Calculations on Mg2Rh3Ge in Cmmm with r²SCAN yield a volume per atom of 14.2 Å³ per atom. With r²SCAN, we obtain for KHg2 in Imma a ρλ figure of merit along the worst transport axis of 22.0 ×10⁻¹⁶ Ω m². With r²SCAN, we obtain for CaYMn4Ge4 in P4/mmm a slope of ln(magnetic moment) vs. ln(volume) of 0.63 and an inverse volume compressibility of 74.3 GPa. Calculations on BaLa3S4 in P63/mmc with r2SCAN+rVV10 yield a formation energy of -2.44 eV/atom.